DFT results

Within PBEsol, In26Zr (I4/mmm) is found to have a ρ of 7.59 g/cm3, an energy relative to competing phases of 45 meV/atom and a DOS at the Fermi level of 0.56 per eV per atom.
Ba2Au2Bi (Immm) was studied in r2SCAN+rVV10, where its ρ equals 9.43 g/cm3, its energy relative to competing phases equals 64 meV/atom, its E_coh per atom equals 3.76 eV/atom and its DOS at the Fermi level equals 0.35 per eV per atom.
Rb4Ba4TiNb2WO17 (P1) was studied in r2SCAN, where its ρ equals 4.92 g/cm3, its energy relative to competing phases equals 24 meV/atom and its E_coh per atom equals 5.67 eV/atom.
VSbO5 (P212121) was studied in r2SCAN+rVV10, where its ρ equals 3.99 g/cm3, its energy relative to competing phases equals -14 meV/atom and its E_coh per atom equals 5.15 eV/atom.
Ga7InAs8 (F-43m) was studied in r2SCAN+rVV10, where its ρ equals 5.38 g/cm3, its energy relative to competing phases equals 15 meV/atom and its E_coh per atom equals 3.44 eV/atom.
Within r2SCAN, UBa2O5 (Pnma) is found to have a ρ of 7.00 g/cm3, an energy relative to competing phases of 44 meV/atom and an E_coh per atom of 6.30 eV/atom.
Zr3Ge2AsSeS2 (P-4m2) was studied in r2SCAN, where its ρ equals 6.34 g/cm3, its energy relative to competing phases equals 38 meV/atom, its E_coh per atom equals 5.27 eV/atom and its DOS at the Fermi level equals 0.25 per eV per atom.
NbSi (Pnma) was studied in r2SCAN, where its ρ equals 6.54 g/cm3, its E_coh per atom equals 6.14 eV/atom and its DOS at the Fermi level equals 0.538 per eV per atom.